According to PBEsol+D3, Li2HgSnS2Te2 [P1] (remark: doubtful: it includes the strain energy of another functional's geometry) has an energy relative to the Fmm2 ordering of 62.33 meV atom⁻¹.